Relaxed structures from a DFT study of the reaction O-H* + (O)2Zr(NEtMe)2* → (O)3Zr(NEtMe)* + HNEtMe (later ligand exchange; following O-H* + Zr(NEtMe)4 → O-Zr(NEtMe)3* + HNEtMe and then O-H* + O-Zr(NEtMe)3* → (O)2Zr(NEtMe)2* + HNEtMe; the grafted Zr is bonded to two O and one OH of the surface) on hydroxylated α-Al2O3(0001), with 15.3 bridging OH per nm²

They can include metastable forms, forms that only their symmetry keeps from distorting, and reference structures, such as a clean host or a free molecule. Many lattices were held, and may come from another functional. Learned potentials proposed many of the starting structures, and made any amorphous part.

A slab (49 Al, 3 C, 26 H, 1 N, 84 O and 1 Zr atoms), relaxed in r2SCAN+rVV10 with the first 35 atoms held:
164
Lattice="12.5758 0 0 -6.2879 10.891 0 0 0 25" pbc="T T F"
Al 0.001 0 6
Al 8.085 1.556 6
Al 3.594 3.112 6
Al -0.897 4.668 6
Al 7.187 6.224 6
Al 2.696 7.78 6
Al -1.796 9.335 6
O 11.002 0.59 6.137
O 1.299 1.069 6.137
O 3.871 1.453 6.137
O 6.511 2.146 6.137
O 9.383 2.625 6.137
O -0.621 3.009 6.137
O 2.019 3.702 6.137
O 4.892 4.181 6.137
O 7.464 4.565 6.137
O -2.472 5.258 6.137
O 0.401 5.737 6.137
O 2.972 6.121 6.137
O 5.612 6.814 6.137
O -4.091 7.293 6.137
O -1.519 7.677 6.137
O 1.121 8.369 6.137
O 3.994 8.848 6.137
O 6.565 9.233 6.137
O -3.37 9.925 6.137
O -0.498 10.404 6.137
O 2.074 10.788 6.137
Al 5.39 1.038 7.002
Al 0.899 2.594 7.002
Al 8.984 4.149 7.002
Al 4.492 5.705 7.002
Al 0.001 7.261 7.002
Al -4.49 8.817 7.002
Al 3.594 10.373 7.002
Al 2.697 0.52 7.278
Al 10.78 2.075 7.279
Al 6.289 3.631 7.278
Al 1.797 5.187 7.279
Al -2.693 6.742 7.28
Al 5.389 8.297 7.278
Al 0.899 9.855 7.278
O 4.275 0.067 8.275
O 6.791 0.563 8.274
O 9.602 0.932 8.277
O -0.213 1.621 8.281
O 2.296 2.114 8.277
O 5.107 2.489 8.274
O 7.872 3.181 8.28
O 10.382 3.671 8.276
O 0.614 4.042 8.278
O 3.376 4.734 8.276
O 5.889 5.227 8.275
O 8.7 5.603 8.28
O -1.114 6.289 8.28
O 1.395 6.78 8.277
O 4.206 7.154 8.277
O 6.973 7.846 8.281
O -3.092 8.338 8.28
O -0.285 8.709 8.275
O 2.48 9.403 8.275
O 4.993 9.892 8.276
O -4.773 10.266 8.28
Al 3.595 3.114 9.147
Al -0.897 4.667 9.15
Al 2.69 7.779 9.15
Al -1.791 9.336 9.149
Al -6.287 10.888 9.144
Al 8.089 1.557 9.154
Al 7.185 6.221 9.151
Al 5.397 1.047 9.602
Al 0.9 2.595 9.609
Al 8.98 4.15 9.609
Al 4.484 5.704 9.606
Al -0.001 7.258 9.609
Al -4.487 8.816 9.604
Al 3.588 10.372 9.604
O -0.68 10.304 10.44
O 8.367 0.129 10.456
O 11.194 0.471 10.458
O 1.119 0.954 10.47
O 3.874 1.683 10.45
O 6.701 2.044 10.459
O 9.202 2.519 10.463
O -0.624 3.221 10.463
O 2.203 3.589 10.464
O 4.707 4.077 10.457
O 7.466 4.797 10.465
O -2.293 5.141 10.466
O 0.207 5.622 10.469
O 2.963 6.342 10.456
O 5.798 6.701 10.457
O 8.296 7.199 10.479
O -1.517 7.891 10.475
O 1.304 8.268 10.455
O 3.803 8.738 10.451
O 6.568 9.448 10.47
O -3.183 9.811 10.468
Al 2.716 0.52 11.36
Al 10.783 2.054 11.385
Al 6.289 3.634 11.386
Al 1.801 5.196 11.411
Al -2.704 6.737 11.404
Al 5.364 8.286 11.373
Al 0.911 9.877 11.392
Al 12.56 0.001 11.706
Al 8.072 1.588 11.727
Al 3.571 3.134 11.71
Al -0.934 4.657 11.711
Al 7.156 6.252 11.721
Al 2.678 7.782 11.717
Al -1.758 9.377 11.711
O 4.216 7.306 12.535
O 4.061 0 12.597
O 6.93 0.474 12.569
H 4.824 0.604 12.647
O 9.612 1.089 12.56
O -0.401 1.515 12.626
O 2.443 1.982 12.601
H 0.35 2.134 12.632
O 5.108 2.662 12.563
O 7.666 3.111 12.623
O 10.535 3.519 12.607
O 0.617 4.226 12.572
O 3.153 4.632 12.619
O 6.039 5.116 12.608
O 8.682 5.811 12.594
O -1.362 6.145 12.629
O 1.579 6.674 12.626
O 6.716 7.766 12.635
H 7.328 8.513 12.636
O -0.241 9.008 12.601
O 2.286 9.312 12.617
O 5.125 9.779 12.583
O -4.758 10.377 12.6
H 8.415 3.731 12.656
H 3.872 5.281 12.691
O -2.788 8.216 12.68
H 3.043 9.923 12.655
H -3.575 8.718 12.917
H 7.153 0.132 13.438
H 2.881 1.699 13.41
H -1.644 3.242 13.438
H 6.457 4.826 13.424
H 9.765 1.342 13.471
H 5.264 2.941 13.466
H 0.94 4.324 13.469
H 8.878 6.151 13.47
Zr -0.056 7.29 13.494
H 4.373 7.47 13.465
H 5.431 9.509 13.451
H -4.656 10.792 13.461
H 1.961 8.169 15.312
H -2.015 5.532 15.367
H -2.645 7.189 15.383
N 0.063 7.3 15.577
C -2.183 6.41 16.001
C 1.286 7.854 16.121
C -0.879 6.914 16.6
H 1.837 7.124 16.737
H 1.098 8.74 16.75
H -2.891 6.133 16.784
H -0.449 6.132 17.253
H -1.094 7.772 17.264

A slab (49 Al, 3 C, 26 H, 1 N, 84 O and 1 Zr atoms), relaxed in r2SCAN+rVV10 with the first 35 atoms held:
164
Lattice="12.5758 0 0 -6.2879 10.891 0 0 0 25" pbc="T T F"
Al 0.001 0 6
Al 8.085 1.556 6
Al 3.594 3.112 6
Al -0.897 4.668 6
Al 7.187 6.224 6
Al 2.696 7.78 6
Al -1.796 9.335 6
O 11.002 0.59 6.137
O 1.299 1.069 6.137
O 3.871 1.453 6.137
O 6.511 2.146 6.137
O 9.383 2.625 6.137
O -0.621 3.009 6.137
O 2.019 3.702 6.137
O 4.892 4.181 6.137
O 7.464 4.565 6.137
O -2.472 5.258 6.137
O 0.401 5.737 6.137
O 2.972 6.121 6.137
O 5.612 6.814 6.137
O -4.091 7.293 6.137
O -1.519 7.677 6.137
O 1.121 8.369 6.137
O 3.994 8.848 6.137
O 6.565 9.233 6.137
O -3.37 9.925 6.137
O -0.498 10.404 6.137
O 2.074 10.789 6.137
Al 5.391 1.038 7.002
Al 0.899 2.594 7.002
Al 8.984 4.149 7.002
Al 4.492 5.705 7.002
Al 0.001 7.261 7.002
Al -4.491 8.817 7.002
Al 3.594 10.373 7.002
Al 2.697 0.52 7.278
Al 10.78 2.076 7.279
Al 6.289 3.631 7.278
Al 1.797 5.187 7.279
Al -2.694 6.742 7.28
Al 5.39 8.297 7.278
Al 0.898 9.855 7.278
O 4.274 0.068 8.275
O 6.79 0.563 8.273
O 9.602 0.933 8.276
O -0.213 1.621 8.281
O 2.295 2.114 8.277
O 5.107 2.49 8.274
O 7.871 3.182 8.28
O 10.382 3.672 8.276
O 0.614 4.042 8.278
O 3.377 4.734 8.276
O 5.89 5.227 8.275
O 8.7 5.603 8.28
O -1.115 6.29 8.281
O 1.394 6.78 8.276
O 4.206 7.154 8.275
O 6.973 7.846 8.281
O -3.092 8.338 8.281
O -0.286 8.709 8.275
O 2.48 9.403 8.274
O 4.994 9.892 8.275
O -4.773 10.266 8.28
Al 3.594 3.113 9.148
Al 2.69 7.779 9.146
Al -1.792 9.337 9.15
Al -6.286 10.887 9.144
Al 8.089 1.558 9.153
Al -0.898 4.667 9.151
Al 7.185 6.221 9.151
Al 5.396 1.049 9.602
Al 0.9 2.595 9.609
Al 8.979 4.151 9.609
Al 4.484 5.704 9.606
Al -0.002 7.258 9.608
Al -4.487 8.815 9.605
Al 3.589 10.373 9.602
O 3.804 8.738 10.447
O -0.68 10.305 10.439
O 8.368 0.131 10.454
O 11.195 0.47 10.457
O 1.12 0.953 10.47
O 3.873 1.684 10.45
O 6.701 2.045 10.459
O 9.203 2.52 10.462
O -0.624 3.221 10.463
O 2.202 3.59 10.464
O 4.706 4.078 10.458
O 7.465 4.798 10.466
O -2.294 5.142 10.468
O 0.203 5.622 10.469
O 2.963 6.342 10.453
O 5.796 6.702 10.457
O 8.296 7.2 10.481
O -1.515 7.889 10.481
O 1.304 8.271 10.45
O 6.568 9.448 10.469
O -3.182 9.81 10.469
Al 2.717 0.521 11.36
Al 10.783 2.053 11.384
Al 6.288 3.635 11.388
Al 1.798 5.197 11.408
Al -2.704 6.735 11.408
Al 5.362 8.287 11.373
Al 0.913 9.881 11.389
Al 12.561 0.002 11.706
Al 8.073 1.591 11.726
Al 3.569 3.137 11.711
Al -0.935 4.654 11.714
Al 7.153 6.254 11.72
Al 2.676 7.784 11.71
Al -1.755 9.377 11.714
O 4.211 7.309 12.536
O 4.063 0.001 12.596
O 6.93 0.479 12.567
H 4.826 0.605 12.644
O 9.611 1.088 12.559
O -0.401 1.515 12.626
O 2.442 1.982 12.601
H 0.348 2.136 12.632
O 5.108 2.663 12.562
O 7.665 3.113 12.623
O 10.532 3.515 12.604
O 0.617 4.224 12.571
O 3.152 4.637 12.62
O 6.035 5.119 12.607
O 8.678 5.812 12.595
O -1.369 6.133 12.644
O 1.569 6.677 12.609
O 6.715 7.768 12.635
H 7.328 8.515 12.631
O -0.236 9.016 12.606
O 2.291 9.32 12.604
O 5.125 9.78 12.582
H 3.05 9.929 12.641
O -4.756 10.376 12.6
H 8.413 3.735 12.655
H 3.873 5.284 12.686
O -2.78 8.214 12.687
H -3.566 8.714 12.933
H 7.153 0.134 13.435
H 2.877 1.701 13.412
H -1.651 3.246 13.439
H 6.44 4.837 13.432
H 5.431 9.505 13.449
H 9.767 1.348 13.468
H 5.268 2.929 13.468
H 0.932 4.336 13.47
H 8.87 6.157 13.469
Zr -0.057 7.291 13.491
H 4.359 7.473 13.468
H -4.654 10.787 13.463
H 1.841 8.476 14.927
H 2.809 6.216 15.213
N 0.254 7.254 15.54
C 1.549 7.871 15.804
C 2.672 6.871 16.08
H 3.617 7.387 16.283
H -1.391 6.337 16.445
H 1.464 8.588 16.64
C -0.422 6.768 16.717
H 2.446 6.247 16.949
H 0.141 5.986 17.249
H -0.614 7.578 17.441
